DFT results

[TM] monoclinic CsKPdI₂Cl₂ (P2/m): hole mass (harmonic mean over directions) = 1.363 m_e
[DFT (LDA)] tetragonal cesium sodium palladium hydride (CsNaPdH₂) (I4mm): lowest optical phonon at the zone centre (negative if imaginary) = -28.40 cm⁻¹
[SevenNet-l3i5 (machine-learned potential)] trigonal Ta₂V₃C₂N₃ (P3m1): elastic constant C44 = 96.14 GPa, Poisson's ratio (Hill average) = 0.349, longitudinal speed of sound in a polycrystal = 7.276 km/s, transverse speed of sound in a polycrystal = 3.500 km/s, elastic Debye temperature = 544.8 K
[DFT-r2SCAN] AuBS2 (I-42d): calculated band gap = 1.78 eV
[MACE-MPA-0 (machine-learned potential)] orthorhombic intermetallic NbIrZn (Cmcm): shear modulus (Hill average) = 80.48 GPa, Young's modulus (Hill average) = 210.3 GPa, Poisson's ratio (Hill average) = 0.307, longitudinal speed of sound in a polycrystal = 4.892 km/s, transverse speed of sound in a polycrystal = 2.584 km/s, elastic Debye temperature = 340.6 K
[DFT-PBEsol] trigonal titanium niobium vanadium nitride (Ti₂Nb₂VN₅) (P3m1): bulk modulus = 311 GPa
[DFT-r2SCAN] tetragonal intermetallic Y₃IrNi₂ (P4/mmm): density = 8.214 g/cm³, mean distance to the nearest neighbour = 2.927 Å, lattice constant a = 3.367 Å, lattice constant c = 10.28 Å, mean distance from the Ir site to its 8 nearest neighbours = 2.945 Å
[DFT-r2SCAN] chalcopyrite ZnGeP₂ (I4̄2d), -0.5% biaxial strain in the (001) plane: strain normal to the (001) plane = 0.439 %